## BaInGe (P3m1), (11-20) surface, 4.6 Å film
HSE06 hybrid DFT results
average DOS within approximately ±0.2 eV of the Fermi level: 0.775 states/eV per atom

## Ga3 Nb4 V1 (101) (I4/mcm, #140), 11.1 Å thick film
r2SCAN meta-GGA results
average DOS within approximately ±0.2 eV of the Fermi level: 0.824 states/eV per atom

## CrAl4 (I4/m), (101) surface, 12.1 Å film
r2SCAN+SOC results
average DOS within approximately ±0.2 eV of the Fermi level: 0.489 states/eV per atom
maximum local spin moment: 3.132 Bohr magnetons
maximum absolute site-resolved orbital moment m_orb: 0.009 Bohr magnetons

## Ag1 Ba2 O4 (001) (I4/mmm, #139), 12.9 Å thick film
HSE12s results
average DOS within approximately ±0.2 eV of the Fermi level: 0.061 states/eV per atom

## Co5 Fe1 Zn2 (100) (I4/mmm, #139), 5.9 Å thick film
r2SCAN meta-GGA results
average DOS within approximately ±0.2 eV of the Fermi level: 0.742 states/eV per atom
spin polarisation near the Fermi level: -48.59 %
maximum local spin moment: 2.988 Bohr magnetons

## Rh1 Sr1 Zn1, film, in (100) orientation,, ca. 9 Å thick, in the ordered crystal's own setting
DFT (PBEsol) results
remark: doubtful
average DOS within approximately ±0.2 eV of the Fermi level: 0.350 states/eV per atom

## Ni5 V1 (100) (Cmmm, #65), 5.2 Å thick film
r2SCAN meta-GGA results
average DOS within approximately ±0.2 eV of the Fermi level: 1.205 states/eV per atom

## Ga1 Ru3 Ti2 (10-10) (P-3m1, #164), 7.4 Å thick film
MS-B86bl results
average DOS within approximately ±0.2 eV of the Fermi level: 0.558 states/eV per atom

## Fe1 Mn4 Ni4 Pt1 (110) (P4/m, #83), 4.7 Å thick film
r2SCAN meta-GGA results
average DOS within approximately ±0.2 eV of the Fermi level: 0.444 states/eV per atom
spin polarisation near the Fermi level: -24.28 %
maximum local spin moment: 4.166 Bohr magnetons

## Pd1 Zn3 (100) (I4/mmm, #139), 5.5 Å thick film
DFT-LDA results
average DOS within approximately ±0.2 eV of the Fermi level: 0.368 states/eV per atom

## Au2 Cu1 Sc3 Zn3 (10-10) (P-62m, #189), 6.1 Å thick film
r2SCAN+SOC results
average DOS within approximately ±0.2 eV of the Fermi level: 0.761 states/eV per atom

## SrCaAuAg, (110) film, about 8 Å thick, with Zn for the outermost Ag
r2SCAN meta-GGA results
average DOS within approximately ±0.2 eV of the Fermi level: 0.836 states/eV per atom

## La1 N1 Ni1 Si1 (P4/nmm, #129)
DFT (PBEsol) results
average DOS within approximately ±0.2 eV of the Fermi level: 0.492 states/eV per atom
Voigt–Reuss–Hill shear modulus: 71.07 GPa
E_Hill: 184.3 GPa
C11: 213.3 GPa
C12: 106.5 GPa
C13: 111.1 GPa

## Ca2 In1 Ir2 Sn3 (010) (Cm, #8), 4.3 Å thick film
DFT (PBEsol) results
average DOS within approximately ±0.2 eV of the Fermi level: 0.607 states/eV per atom

## Hf2MoSi2 (P4/mbm)
optB88-vdW results
average DOS within approximately ±0.2 eV of the Fermi level: 0.334 states/eV per atom

## Pt4 Ru5 (110) (I4/mmm, #139), 11.5 Å thick film
optB88-vdW results
average DOS within approximately ±0.2 eV of the Fermi level: 1.070 states/eV per atom

## Ag5 Cu1 (110) (P4/mmm, #123), 6.0 Å thick film
HSE06 hybrid DFT results
remark: doubtful
average DOS within approximately ±0.2 eV of the Fermi level: 0.298 states/eV per atom

## Cu3 La2 Si1 (10-10) (P6_3/mmc, #194), 14.3 Å thick film
vdW-DF3-opt1 results
average DOS within approximately ±0.2 eV of the Fermi level: 0.647 states/eV per atom

## B2 Co2 La1 (100) (I4/mmm, #139), 7.1 Å thick film
DFT-LDA results
average DOS within approximately ±0.2 eV of the Fermi level: 0.754 states/eV per atom

## Al1 Zn3 (R-3m, #166)
DFT-LDA results
average DOS within approximately ±0.2 eV of the Fermi level: 0.296 states/eV per atom
avg. Fermi velocity vF: 11.15 10⁵ m/s

## Hf5 Mo1 Ru4 (101) (P4/mmm, #123), 6.3 Å thick film
r2SCAN meta-GGA results
average DOS within approximately ±0.2 eV of the Fermi level: 0.624 states/eV per atom

## Bi3 C2 Sc6 (101) (I4/mmm, #139), 4.3 Å thick film
DFT-LDA results
average DOS within approximately ±0.2 eV of the Fermi level: 0.963 states/eV per atom

## Ir2 Mo1 Ti3 (100) (Cmmm, #65), 4.4 Å thick film
SG4 results
average DOS within approximately ±0.2 eV of the Fermi level: 0.964 states/eV per atom

## Cr1 Nb1 Ru1 Ta1, film, in (110) orientation,, thickness ~11 Å, V replacing the outermost Cr atoms
DFT (PBEsol) results
average DOS within approximately ±0.2 eV of the Fermi level: 0.929 states/eV per atom
spin polarisation near the Fermi level: 0.45 %
maximum local spin moment: 0.902 Bohr magnetons